Simulation summary

A (001)-oriented film of ZnSnO3 (about 12 Å thick, with selenium in place of the outermost oxygen) was studied in PBE, where its DOS at E_F equals 0.091 states/eV per atom.
Neutral Mg(i) in Mg2NCl (R-3m) (pure-element reservoirs, 28-atom supercell) was studied in PBE+D3(BJ) (remark: doubtful: it includes the strain energy of another functional's geometry), where its energy of formation equals 6.95 eV.
Within r²SCAN+D3(BJ), the (100) surface of Ag3Sn (Pmmn) (4.7 Å film) (remark: doubtful: it includes the strain energy of another functional's geometry) is found to have a γ_surf of 0.93 J/m2.
Within r²SCAN+D3(BJ), Ca2SnGe (Amm2) is found to have a density of electronic states g(E) within roughly 0.4 eV on either side of the Fermi level of 0.406 states/eV per atom.